Simulation summary

Q: What does r²SCAN+U give for CaVSi4O11 (Pna21, No. 33)?
A: The compression modulus is 43 GPa.